{"compound": "CdLaScO4", "space_group": "I4mm", "method": "SevenNet-l3i5+D3(BJ) (machine-learned potential)", "formation energy [eV/atom]": -2.28}